{"formula": "low-density amorphous InGaZnO4 (5.24 g/cm³)", "case": "O atom (bonded to 2 Ga and 1 Zn; 3.45 Å from the defect) at an O vacancy (charge +2; the missing O was bonded to 2 Ga and 1 Zn; nearest metals Ga at 1.8 Å, Ga at 2.0 Å, Zn at 2.3 Å, Zn at 3.0 Å and Zn at 3.7 Å)", "xc": "LAK on r²SCAN geometries", "remark": "such values missed their lab check; a learned potential made the glass; includes a lasting rearrangement of the glass", "NQCC C_Q for ¹⁷O [MHz]": -4.92}